InGaAsSb(11$\bar{2}$0) surface (P3m1), 8.6 Å thick; DFT-PBEsol; average nearest-neighbour interatomic distance 2.557 Å; film thickness measured between the outermost atomic centers 7.608 Å; separation of the closest pair of atoms 2.441 Å
ReSTe(0 0 1) surface (F$\bar{4}$3m), 10.2 Å thick; RPBE; electron work function 4.5 eV